Calculated properties

Within r2SCAN+rVV10, H2 adsorbed on a full inhibitor layer of benzotriazole (bound by benzotriazole + NH2* → C6H4N3* + NH3; 3.4 per nm²) on amorphous Si₃N₄, surface groups: 4.3 NH₂/nm² + 4.3 NH/nm² (1.16 nm² surface unit cell) (remark: one patch of a glass that a learned potential made; the slab has a lower form) is found to have a shortest distance from the molecule's H to the surface's N of 2.92 Å and a net Bader charge of the adsorbed molecule of 0.00 e.